Q: What does rVV10 give for AuN2Te (P-1)?
A: The V/N is 26.3 A^3/atom.

Q: What does r2SCAN meta-GGA give for RbCdSbBr5Cl (P1)?
A: The V/N is 37.2 A^3/atom.